First-principles data

VAu$_3$ in Pm$\bar{3}$m, no. 221, on the lattice of VPt3; HSE06 (remark: doubtful: the result may have an error that comes from the set-up or the analysis); elastic constant C$_{11}$ 227.0 GPa; elastic constant C$_{12}$ 195.9 GPa
NbW$_2$Co$_4$ in I4mm, no. 107; PET-OMat-S (machine-learned potential); elastic constant C$_{11}$ 183.2 GPa; elastic constant C$_{12}$ 261.9 GPa; elastic constant C$_{13}$ 152.3 GPa; elastic constant C$_{33}$ 307.2 GPa; elastic constant C$_{44}$ 68.66 GPa
LaPd3B in Pm-3m; r²SCAN (remark: doubtful: the cell is unstable against strain in DFT); elastic constant C$_{11}$ 185.7 GPa; elastic constant C$_{12}$ 112.3 GPa; elastic constant C$_{44}$ -31.09 GPa
CdZn$_3$GeO$_6$ in R3m, no. 160; SevenNet-l3i5 (machine-learned potential); elastic constant C$_{11}$ -1.13 GPa; elastic constant C$_{12}$ 273.6 GPa; elastic constant C$_{13}$ 110.6 GPa; elastic constant C$_{33}$ 232.7 GPa; elastic constant C$_{44}$ 25.53 GPa
SnNi4S4 in I-42m; PET-OMat-S (machine-learned potential); elastic constant C$_{11}$ 116.6 GPa; elastic constant C$_{12}$ 72.55 GPa; elastic constant C$_{13}$ 79.12 GPa; elastic constant C$_{33}$ 149.7 GPa; elastic constant C$_{44}$ -92.84 GPa
CuAl in Pm$\bar{3}$m, no. 221; PET-OMat-S (machine-learned potential) (remark: doubtful: the cell is unstable against strain in DFT); elastic constant C$_{11}$ 115.4 GPa; elastic constant C$_{12}$ 123.4 GPa; elastic constant C$_{44}$ 55.91 GPa
BaPd$_5$ in F$\bar{4}$3m, no. 216; PET-OMat-S (machine-learned potential); elastic constant C$_{11}$ 118.2 GPa; elastic constant C$_{12}$ 80.42 GPa; elastic constant C$_{44}$ -53.27 GPa
VPt$_2$Ge in I4/mmm, no. 139; PET-OMat-S (machine-learned potential) (remark: not the ground state); elastic constant C$_{11}$ 209.5 GPa; elastic constant C$_{12}$ 228.3 GPa; elastic constant C$_{13}$ 105.0 GPa; elastic constant C$_{33}$ 313.2 GPa; elastic constant C$_{44}$ 26.02 GPa